Formula	Space group	System	Method	Remark	Result
rhombohedral Hf2S3(11-20) slab	R-3	12.1 Å thick	HISS	-	vacuum work function 4.31 eV
monoclinic Y4SiSeS2	P2/m	-	LDA	doubtful: it includes the strain energy of another functional's geometry	heat of formation -1.84 eV per atom
tetragonal HfTiCo2Cu2Al2	P-4m2	neutral Al_{Cu} defect, 32-atom host supercell, chemical potentials taken from the elemental phases	rev-vdW-DF2	doubtful: it includes the strain energy of another functional's geometry	defect formation energy -0.04 eV
rhombohedral In5NP3As(11-20) slab	R3m	4.1 Å thick	PET-OMat-S (machine-learned potential)	-	γ_surf 0.36 J/m^2
rhombohedral Y8As4P3S	R-3m	neutral V_{Y} defect (next to 3 As, 2 P and 1 S), 32-atom host supercell, chemical potentials taken from the elemental phases	r2SCAN+SOC	doubtful: it includes the strain energy of another functional's geometry	defect formation energy 5.79 eV
monoclinic AgNCO	P21/m	Br_{O} defect, 1/8 substitution	HSE06+D3(BJ)	doubtful: it includes the strain energy of another functional's geometry	substitution energy E_sub 0.91 eV
Hf2NbMn8Al	P3m1	neutral Al-on-Mn antisite (next to 6 Mn), 36-atom cell, from the pure elements	r²SCAN	doubtful	defect formation energy -2.55 eV
trigonal Ta2VMoC2	P3m1	W_{V} defect, 1/4 substitution	BLYP	-	electronic DOS in a window of about ±0.4 eV centered on the Fermi energy 0.435 states/eV per atom
monoclinic In3Ga2AlN6	P2	-	M06-2X	-	calculated largest gap near EF 5.038 eV; calculated electronic gap between occupied and empty levels 5.038 eV
orthorhombic NbRh	Pmma	-	PBEsol+DMFT	-	largest long-lived d-shell local moment in the paramagnetic state 0.179 μB; maximum short-time (τ = 0) d-shell moment 1.743 μB; quasiparticle mass renormalisation 1.154
orthorhombic AlGa2N3(100) slab	Cmc21	4.7 Å thick	r²SCAN	-	γ_surf 2.10 J/m^2
tetragonal Au5SiSb	P4/mmm	neutral V_{Sb} defect, simulation box of 28 atoms	r²SCAN	-	mean outward displacement of first-shell atoms from the defect site -0.120 angstrom; maximum change in position of a host atom 0.244 angstrom